Simulation summary

Crystal  Space group  Method  Result  experiment
EuPdSi  I41md  DFT (r2SCAN)  density 7.30 g/cm³; energy above competing phases 36 meV/atom; cohesive energy 4.47 eV/atom; states at Fermi level 0.83 per eV per atom  -
TlLuTe2  R-3m  DFT (r2SCAN)  electronic permittivity by r2SCAN 9.05  -
akaganeite (iron(III) oxide-hydroxide)  I4/m  r2SCAN+U  density 3.52 g/cm³; energy above competing phases 56 meV/atom  density 3.555 g/cm³ (akaganeite (β), calculated from X-ray cell)
Na2ZnGeS4  Pc  r2SCAN+rVV10  volume 22 Å³ per atom  -
NaLiMnO2  I212121  DFT (PBEsol)  net moment 0.0 μB per atom  -
LiAu3  Pm-3m  DFT (r2SCAN)  energy of formation -0.4 eV per atom  -
Li6AsI3  P63mc  r2SCAN+D4  theoretical band gap 2.6 eV  -
Ti3Nb4Co6  R-3m  DFT (PBE)  theoretical band gap 0.0 eV  -
Na2CuNiO4  P-1  r2SCAN+U  energy of formation -1.3 eV per atom  -
BaAgAs  P63/mmc  hybrid DFT (HSE06)  theoretical least direct gap 0.59 eV; density 6.34 g/cm³  -
AgCo3CrSe5  Pm  DFT (r2SCAN)  density 5.68 g/cm³; cohesive energy 3.71 eV/atom  -
BaMn2P2  I4/mmm  r2SCAN+rVV10  theoretical least direct gap 0.53 eV  -
Sc2Os3Si  P63/mmc  DFT (r2SCAN)  ratio of the density of states at the Fermi level to its mean on the fuller side 1.04; mean density of states on the fuller side 0.71 per eV per atom  -
TcO(SeO4)·H2O  C2  DFT (r2SCAN)  energy of formation -1.0 eV per atom  -
GdInCl6  R-3  DFT (r2SCAN)  energy of formation -1.9 eV per atom  -
V4Rh7Ga4  P-43m  DFT (r2SCAN)  density 9.35 g/cm³; energy above competing phases 89 meV/atom; cohesive energy 5.06 eV/atom; states at Fermi level 1.00 per eV per atom  -